DFT results

PBEsol gives wurtzite GeSi (remark: doubtful: it includes the strain energy of another functional's geometry) an energy relative to the Pm structure of 2.91 meV/atom.